DFT results

- monoclinic ordered K$_{0.5}$Na$_{0.5}$TlO (space group Cm), (010) face, d$_{slab}$ = 3.5 Å: DFT-r2SCAN E$_{surf}$ 0.3 J/m2
- rhombohedral Pb$_3$Sn$_2$Se$_4$Te (space group R3m), (11$\bar{2}$0) face, d$_{slab}$ = 8.6 Å: DFT-PBEsol E$_{surf}$ 0.3 J/m2